Calculated properties

compound & case & method & remark & Al 2p BE (vs. EF, calibrated to one measured line) [eV] \\
\hline
sandwich of non-crystalline Al₂O₃ between TaN(001) slabs (oxygen content raised by 4.8 atoms per nm²) & Al atom (bonded to 5 O at 1.93 to 2.13 Å and 1 C at 1.94 Å; bonded to the added C; 4.0 Å into the amorphous Al2O3 from the electrode's outer plane) at C on O's site (2.1 Å into the amorphous Al2O3 from the electrode's outer plane) in a stack & PBEsol ΔSCF on r2SCAN geometries & atoms' shifts narrowly missed their lab check; one small model of the interface; the stack has a lower, rebuilt form; the oxide's binding energies are probably too high & 74.53 \\